First-principles data

TaCoAl5 intermetallic (space group No. 123) | PBEsol+DMFT | long-time d-shell moment in the paramagnet (maximum over sites) 0.009 Bohr magnetons | largest unscreened (instantaneous) d-shell local moment 1.287 Bohr magnetons | effective mass enhancement 1.050
NiAg4Al5 intermetallic (space group No. 156), (0001) in-plane biaxial strain of -2% | PBEsol+DMFT | long-time d-shell moment in the paramagnet (maximum over sites) 0.053 Bohr magnetons | largest unscreened (instantaneous) d-shell local moment 0.937 Bohr magnetons | effective mass enhancement 1.047
VPt3Se6Te2 (space group No. 156), -1% strain applied along the [11-20] axis | PBEsol+DMFT | long-time d-shell moment in the paramagnet (maximum over sites) 2.072 Bohr magnetons | largest unscreened (instantaneous) d-shell local moment 2.497 Bohr magnetons
Au7AgPdSn3 intermetallic (space group No. 44) | PBEsol+DMFT | long-time d-shell moment in the paramagnet (maximum over sites) 0.012 Bohr magnetons | largest unscreened (instantaneous) d-shell local moment 0.628 Bohr magnetons | effective mass enhancement 1.002